{"formula": "SrTeO4", "sg": "C2/c", "xc": "PBEsol", "Debye temperature from elastic wave velocities [K]": 384.8}
{"formula": "TcSrO3", "sg": "Imma, no. 74", "case": "neutral vacancy on the Sr sublattice, 30-atom supercell", "xc": "vdW-DF-cx", "mean density of states in a window of roughly ±0.4 eV centred on EF [states/eV per atom]": 0.615}